Calculations on the (110) surface of Co2MnAl (Fm-3m) with the study of a molecule's splitting in DFT (r2SCAN, on a path from the gas that only a learned potential relaxed) (remark: on (110)) yield a barrier to splitting gaseous H2 in r2SCAN of 0 eV.
With the study of a molecule's splitting in DFT (r2SCAN, on a path from the gas that only a learned potential relaxed), we obtain for the (001) ScZr3Co2 surface (Cmme) (remark: on the Zr side of (001)) a barrier to splitting gaseous H2 in r2SCAN of 0 eV.